DFT results

Compound & Symmetry & Functional & Remark & Result \\
\hline
VP2O7 & Pbca & r2SCAN+U & - & largest atomic moment 0.81 μB; magnetisation 0.09 T \\
Fe3WO6 (iron tungsten oxide) & Ia-3 & r2SCAN+U & - & largest atomic moment 3.92 μB; magnetisation 0.00 T \\
Nb3Mn & Pm-3n & DFT (r2SCAN) & - & largest atomic moment 3.40 μB; magnetisation 0.33 T; size of the spin polarisation at Fermi level 15 %; lead of parallel spins over the best other order 94 meV per magnetic atom \\
Co2Ni3In & R3m & DFT (r2SCAN) & - & largest atomic moment 1.99 μB; magnetisation 0.81 T; size of the spin polarisation at Fermi level 58 %; lead of parallel spins over the best other order 27 meV per magnetic atom \\
Fe3RhO6 (iron rhodium oxide) & Ia-3 & r2SCAN+U & - & largest atomic moment 3.93 μB; magnetisation 0.00 T; lead of parallel spins over the best other order -101 meV per magnetic atom \\
Eu3Cu2Se4 (europium copper selenide) & C2/m & DFT (r2SCAN) & - & largest atomic moment 6.89 μB; magnetisation 1.15 T; size of the spin polarisation at Fermi level 100 %; lead of parallel spins over the best other order 6 meV per magnetic atom \\
Li2CoP4O12 & Pbcn & hybrid DFT (HSE06) & the magnetic order is undecided & largest atomic moment 2.65 μB; magnetisation 0.00 T; lead of parallel spins over the best other order -1 meV per magnetic atom \\
CoPtGa2O6 (cobalt platinum gallium oxide) & Pnnm & hybrid DFT (HSE06) & the magnetic order is undecided & largest atomic moment 2.64 μB; magnetisation 0.00 T; lead of parallel spins over the best other order 0.0 meV per magnetic atom \\
CuV8O20 (copper vanadium oxide) & P-1 & DFT (r2SCAN) & the magnetic order is undecided & largest atomic moment 0.16 μB; magnetisation 0.03 T; size of the spin polarisation at Fermi level 100 %; lead of parallel spins over the best other order 0.0 meV per magnetic atom \\
Mn3Se2S & R-3m & r2SCAN+rVV10 & - & largest atomic moment 4.28 μB; magnetisation 0.00 T; lead of parallel spins over the best other order -168 meV per magnetic atom \\
U2TiC2 (uranium titanium carbide) & Cmcm & DFT (r2SCAN) & - & largest atomic moment 0.40 μB; magnetisation 0.00 T; size of the spin polarisation at Fermi level 0.00 % \\
HfTi3O5 (hafnium titanium oxide) & Cm & r2SCAN+U & - & largest atomic moment 0.89 μB; magnetisation 0.05 T \\
CrSn3P4 (chromium tin phosphide) & P1 & r2SCAN+rVV10 & - & largest atomic moment 1.76 μB; magnetisation 0.02 T; size of the spin polarisation at Fermi level 12 % \\
Zn2InCrS5 & I4122 & r2SCAN+rVV10 & - & largest atomic moment 2.74 μB; magnetisation 0.00 T; lead of parallel spins over the best other order -9 meV per magnetic atom \\
CaTiP2O6 & P21 & r2SCAN+U & the magnetic order is undecided & largest atomic moment 0.70 μB; lead of parallel spins over the best other order -1 meV per magnetic atom \\
Sr3La3AgCo7O21 & R3 & DFT (r2SCAN) & - & largest atomic moment 2.50 μB; magnetisation 0.51 T; size of the spin polarisation at Fermi level 15 %; lead of parallel spins over the best other order 25 meV per magnetic atom \\